Calculated properties

Q: What does HSE give for a Mo substitutional on Al (MoAl) in alpha-alumina (charge +1, spin 1, about C1 symmetry, nucleus: Al with 6 O at 1.85 to 1.97 Å, 3.27 Å from the atom with the most spin) (remark: the isotropic part lacks core polarization)?
A: The isotropic hyperfine parameter a for ²⁷Al is 6.67 MHz and the ²⁷Al anisotropic hyperfine constant b (A∥ = a + 2b) is 0.81 MHz.

Task: estimate the DD-PBE0 on HSE06 geometries result for the Sc–N complex (Sc_Al–N_i) in w-aluminum nitride (charge +2, spin 1/2, about Cs symmetry, nucleus: Al with 4 N at 1.83 to 1.93 Å, 1.93 Å from the atom with the most spin, mean of 2 alike) (remark: the isotropic part lacks core polarization).
Answer: isotropic hyperfine parameter a for ²⁷Al 26.6 MHz and ²⁷Al anisotropic hyperfine constant b (A∥ = a + 2b) 7.82 MHz